Within DFT (r2SCAN), Y3Co2Ni7 (R-3m) is found to have a Vzz at the Co nucleus of -3.55 ×10²¹ V/m², an asymmetry parameter of the electric field gradient at Co of 0.00, an abs(CQ) for Co of 36.0 MHz and a max. NQR freq. (Co) of 7.72 MHz.

Within r2SCAN+rVV10, K3PuSb2Se6 (C2/m) is found to have a Vzz at the Sb nucleus of -1.77 ×10²¹ V/m², an asymmetry parameter of the electric field gradient at Sb of 0.06, an abs(CQ) for Sb of 23.2 MHz and a max. NQR freq. (Sb) of 6.96 MHz.

Within r2SCAN+U, LaFeGe2O7 (P21/c) is found to have a Vzz at the La nucleus of 4.22 ×10²¹ V/m², an asymmetry parameter of the electric field gradient at La of 0.61, an abs(CQ) for La of 21.0 MHz, a max. NQR freq. (La) of 4.33 MHz, a Vzz at the Fe nucleus of 5.12 ×10²¹ V/m² and an asymmetry parameter of the electric field gradient at Fe of 0.47.

FrTaCl6 (C2/c) was studied in r2SCAN+rVV10, where its Vzz at the Fr nucleus equals -1.74 ×10²¹ V/m², its asymmetry parameter of the electric field gradient at Fr equals 0.84, its Vzz at the Ta nucleus equals -1.40 ×10²¹ V/m², its asymmetry parameter of the electric field gradient at Ta equals 0.55, its abs(CQ) for Ta equals 107 MHz and its max. NQR freq. (Ta) equals 22.3 MHz.

Hf2Zr3TiN6 (C2/m) was studied in DFT (r2SCAN), where its Vzz at the Hf nucleus equals 2.14 ×10²¹ V/m², its asymmetry parameter of the electric field gradient at Hf equals 0.12, its abs(CQ) for Hf equals 174 MHz, its max. NQR freq. (Hf) equals 37.3 MHz, its Vzz at the Ti nucleus equals -0.12 ×10²¹ V/m² and its asymmetry parameter of the electric field gradient at Ti equals 0.55.

Within r2SCAN+U, CuZnRuO4 (Imma) is found to have a Vzz at the Cu nucleus of -13.4 ×10²¹ V/m², an asymmetry parameter of the electric field gradient at Cu of 0.14, an abs(CQ) for Cu of 71.1 MHz, a max. NQR freq. (Cu) of 35.6 MHz, a Vzz at the Zn nucleus of -1.62 ×10²¹ V/m² and an asymmetry parameter of the electric field gradient at Zn of 0.30.

ordered BaPd2In0.5Ga1.5 (P-4m2) was studied in DFT (r2SCAN), where its Vzz at the Ba nucleus equals 0.38 ×10²¹ V/m², its asymmetry parameter of the electric field gradient at Ba equals 0.83, its abs(CQ) for Ba equals 2.17 MHz, its max. NQR freq. (Ba) equals 1.20 MHz, its Vzz at the In nucleus equals -1.99 ×10²¹ V/m² and its asymmetry parameter of the electric field gradient at In equals 0.00.

CrAs4 (C2/c) was studied in DFT (r2SCAN), where its Vzz at the Cr nucleus equals 1.49 ×10²¹ V/m², its asymmetry parameter of the electric field gradient at Cr equals 0.25, its abs(CQ) for Cr equals 5.41 MHz and its max. NQR freq. (Cr) equals 2.73 MHz.

Cs2SnAs2 (Ibam) was studied in r2SCAN+rVV10, where its Vzz at the As nucleus equals -20.9 ×10²¹ V/m², its asymmetry parameter of the electric field gradient at As equals 0.58, its abs(CQ) for As equals 157 MHz and its max. NQR freq. (As) equals 82.9 MHz.

Cs2Hf(BO3)2 (R-3m) was studied in r2SCAN+rVV10, where its Vzz at the O nucleus equals -6.87 ×10²¹ V/m², its asymmetry parameter of the electric field gradient at O equals 0.81, its abs(CQ) for O equals 4.25 MHz and its max. NQR freq. (O) equals 1.16 MHz.

Within r2SCAN+rVV10, RbIn2AcI6 (R3) is found to have a Vzz at the Rb nucleus of 2.09 ×10²¹ V/m², an asymmetry parameter of the electric field gradient at Rb of 0.00, an abs(CQ) for Rb of 6.75 MHz, a max. NQR freq. (Rb) of 3.38 MHz, a Vzz at the Ac nucleus of -0.31 ×10²¹ V/m² and an asymmetry parameter of the electric field gradient at Ac of 0.00.

FePdTeO6 (P42nm) was studied in r2SCAN+U, where its Vzz at the Fe nucleus equals 2.69 ×10²¹ V/m², its asymmetry parameter of the electric field gradient at Fe equals 0.56, its Vzz at the Te nucleus equals -3.42 ×10²¹ V/m² and its asymmetry parameter of the electric field gradient at Te equals 0.48.

Mg11Rh4In9 (Cmmm) was studied in DFT (r2SCAN), where its Vzz at the Rh nucleus equals 1.36 ×10²¹ V/m² and its asymmetry parameter of the electric field gradient at Rh equals 0.14.

Within r2SCAN+rVV10, LaYH2Cl4 (P-6m2) is found to have a Vzz at the La nucleus of 10.2 ×10²¹ V/m², an asymmetry parameter of the electric field gradient at La of 0.00, an abs(CQ) for La of 51.0 MHz, a max. NQR freq. (La) of 10.9 MHz, a Vzz at the Y nucleus of 6.62 ×10²¹ V/m² and an asymmetry parameter of the electric field gradient at Y of 0.00.

VW2Mo2 (R-3m) was studied in DFT (r2SCAN), where its Vzz at the Mo nucleus equals -0.32 ×10²¹ V/m², its asymmetry parameter of the electric field gradient at Mo equals 0.00, its abs(CQ) for Mo equals 0.170 MHz and its max. NQR freq. (Mo) equals 0.051 MHz.

Ba2Pt3CuSn4 (P-4m2) was studied in DFT (r2SCAN), where its Vzz at the Ba nucleus equals 3.27 ×10²¹ V/m², its asymmetry parameter of the electric field gradient at Ba equals 0.40, its abs(CQ) for Ba equals 18.7 MHz, its max. NQR freq. (Ba) equals 9.58 MHz, its Vzz at the Cu nucleus equals 0.76 ×10²¹ V/m² and its asymmetry parameter of the electric field gradient at Cu equals 0.00.